Calculated properties

compound, symmetry, case, method, remark, result
3L WSe2 (AbA/BcB/CbC), -, "stacking listed bottom to top, anions in uppercase", r2SCAN+rVV10, not checked against measurements, average electrostatic potential at the atoms of layer 2 relative to those of layer 1 (layers numbered from the bottom) -39.6 mV; interlayer charge transfer (electrons moving from layer 1 up to layer 2) 1.34 ×10¹² cm⁻²; average electrostatic potential at the atoms of layer 3 relative to those of layer 2 (layers numbered from the bottom) -7.7 mV; interlayer charge transfer (electrons moving from layer 2 up to layer 3) 0.08 ×10¹² cm⁻²
"(Zn, Si) co-doped layered hexagonal Al0.75Sc0.25N with 8.33% Zn and 8.33% Si on the cation sites, layers held flat", -, "zero stress, one Al28Sc12Si4Zn4N48 special quasirandom structure (SQS)", r2SCAN+rVV10, not checked against measurements, cell length a 3.388 Å; lattice parameter c 4.277 Å
amorphous ternary oxide containing indium and zinc in a mole ratio of 1 to 5, -, "Zn atom (with a share of the trapped electrons; neighbours O at 1.92, 1.94 and 1.98 Å; nearest metal Zn at 2.69 Å; 2.18 Å from the defect) at an O vacancy (charge 0; the missing O was bonded to 3 In and 2 Zn; nearest metals In at 1.5 Å, Zn at 2.2 Å, Zn at 2.3 Å, In at 2.6 Å and In at 2.6 Å)", r²SCAN, "such values missed their lab check; a learned potential made the glass; the sign means little, as η is near 1", ⁶⁷Zn quadrupole coupling C_Q (eQV_zz/h) 17.5 MHz; electric field gradient asymmetry parameter 0.83
"amorphous multicomponent oxide with In, Ga and Zn cations in a mole ratio of 2:3:1", -, "In atom (neighbours O at 2.11, 2.11, 2.12, 2.19 and 2.25 Å; nearest metal In at 3.14 Å; 2.17 Å from the defect) at an O vacancy (charge +1; the missing O was bonded to 3 In; nearest metals In at 1.7 Å, In at 2.2 Å, In at 2.3 Å, Ga at 3.1 Å and Zn at 3.4 Å)", r²SCAN, not checked against measurements; a learned potential made the glass; this method's Ga and In couplings were 30 to 70% too small in two measured radicals; the isotropic part lacks core polarization; this form is never the stable one in HSE06, Fermi contact term for ¹¹⁵In 357 MHz; smallest-magnitude principal value of the ¹¹⁵In hyperfine tensor 340 MHz; intermediate-magnitude principal value of the ¹¹⁵In hyperfine tensor 343 MHz; ¹¹⁵In A-tensor principal value (largest by absolute value) 387 MHz
removal of one bromine atom from an isolated C2H5Br molecule to leave C2H5, -, parent molecule: bromoethane, PBE0-D3(BJ)//ωB97X-D3(BJ), not checked against measurements, energy required to break the bond at T = 0 K 2.93 eV
"amorphous multicomponent oxide with In, Ga and Zn cations in a mole ratio of 1:3:6", -, "21 Ga atoms, quenched sample no. 4, free of defects", HSE06 on r2SCAN geometries, such values missed their lab check; a learned potential made the glass, mean absolute ⁷¹Ga quadrupolar coupling constant C_Q over all sites 15.8 MHz; magnitude of the ⁷¹Ga quadrupole coupling constant C_Q averaged over the 16 atoms with 4 O nearest neighbors 16.2 MHz; magnitude of the ⁷¹Ga quadrupole coupling constant C_Q averaged over the 5 atoms with 5 O nearest neighbors 14.3 MHz
layer of B adatoms on the (10-11) surface of Ru, -, A = 0.93 nm², rev-vdW-DF2, -, mean energy of formation per adsorbate from BH3(g) and H2(g) at 22.7 per nm² -1.42 eV; mean energy of formation per adsorbate from BH3(g) and H2(g) at 23.8 per nm² -1.42 eV
rutile-type TiO2 with 2 substitutional Sc on the Ti sublattice and 1 vacancy on the O sublattice per 8-formula-unit cell, -, "coherent epitaxial (101) film on IrO2, most stable of the arrangements tested, P1 structure", HSE06 on r2SCAN+rVV10 geometries, not checked against measurements, calculated bandgap 3.95 eV
β-Si3N4, P63/m, "Bi on Si's site, net spin 1 μB at charge 0 and 0 μB at charge -1, in a metastable form at charge -1", DD-r2SCAN, one charge is never the lowest (negative U), (0/−) thermodynamic transition level above the valence band edge 3.36 eV; (0/−) thermodynamic transition level below the conduction band edge 3.59 eV
the aqueous cleavage of the Si-C bond of Si(OH)3-CH3 (a cluster model of a low-k organosilicate) by two HF, -, "3 further explicit waters, etchant at 1 mol/L, its parts already together, associative path", DLPNO-CCSD(T)/CBS//B3LYP-D4 plus ωB97M-V/SMD solvation, this method missed its lab check, "free energy of activation ΔG_act (25 °C, max. rise from reactants or any prior minimum) 179.5 kJ/mol; log10 of the per-bond transition state theory rate in s⁻¹ at 25 °C with 1 M preformed etchant complex -18.7"
OSiO(a) → SiO(a) + O(a) on Al3Sc(111)-Al/Sc, -, -, harmonic transition-state theory on RPBE//rev-vdW-DF2, -, "200 °C forward rate constant, log10(k/s⁻¹) 9.7; 300 °C forward rate constant, log10(k/s⁻¹) 10.2; 400 °C forward rate constant, log10(k/s⁻¹) 10.5; log10 of the reverse reaction rate per site in s⁻¹ at unit coverages and 300 °C 8.0"
amorphous ternary oxide containing indium and gallium in a mole ratio of 1 to 2, -, "In atom (neighbours O at 2.10, 2.11, 2.12, 2.14 and 2.15 Å; nearest metal Ga at 2.93 Å; 4.26 Å from the defect) at an O vacancy holding two H (charge +1; as two H on metals; the missing O was bonded to 1 In and 2 Ga; nearest metals Ga at 1.8 Å, In at 2.4 Å, In at 3.1 Å, Ga at 3.3 Å and Ga at 3.4 Å)", r²SCAN, a learned potential made the glass; this form is never the stable one in HSE06, s-orbital spin population in the atom's PAW sphere 0.001 electrons; p contribution to the atom's net spin in its projector augmented-wave (PAW) sphere 0.001 electrons; d component of the site-projected spin magnetisation (PAW sphere) 0.001 electrons
bilayer of α-In2Se3-type Ga2Se3 (fourfold side up) on α-In2Se3-type Ga2Se3 (fourfold side down) with its upper layer shifted 1/6 of the cell's long diagonal from AbBcA AbCcA stacking, -, "sites lettered from the bottom, anions in capitals, AbBcA BcAaB is at 1/3", r2SCAN+rVV10, not checked against measurements, energy relative to AbBcA BcAaB stacking 43.52 meV per unit cell; vertical separation between the closest atomic planes of neighboring layers 3.435 Å
gas-phase reaction Al(CH3)3 + Si(OH)2(OSiH3)2 → Al(OSi(OH)(OSiH3)2)(CH3)2 + CH4, -, second reactant: a molecular model of a geminal silanol; surface modeled: silica, transition-state theory with Eckart tunneling on ωB97M-V//ωB97X-D3(BJ), "not checked against measurements; overstated, as the saddle lies below the reactants", "log₁₀ reaction probability per collision (100 °C, high-pressure limit) -2.6; log₁₀ reaction probability per collision (200 °C, high-pressure limit) -3.4; log₁₀ reaction probability per collision (300 °C, high-pressure limit) -3.8; log₁₀ reaction probability per collision (400 °C, high-pressure limit) -4.1"
"Mo (110), bare", -, "MoCl5 adsorbed on a full inhibitor layer of 1,3-dimethylimidazol-2-ylidene (bound by IMe → C5H7N2* + ½ H2; 2.6 per nm²), less one molecule per cell,, supercell area of 1.54 nm²", transition-state theory on optB88-vdW//r2SCAN+rVV10, not checked against measurements; with estimated vibrations, "activation energy of non-dissociative desorption at 400 °C (Arrhenius) 5.01 eV; 250 °C rate constant for desorption as the intact molecule, as log10(k/s⁻¹) -30.3; 400 °C rate constant for desorption as the intact molecule, as log10(k/s⁻¹) -19.5; 550 °C rate constant for desorption as the intact molecule, as log10(k/s⁻¹) -12.7"
"polar orthorhombic (Pca21) HfO2 with Zr on 75% of the cation sites, with the dopants filling adjacent cation planes in turn, normal to the polar phase's a axis", -, "stress-free, Zr24Hf8O64 cell, uniform polarization reversal through the tetragonal structure", r2SCAN+rVV10, -, average anion displacement relative to the cations 0.576 Å; average dynamical charge per anion along the switching path -1.96 e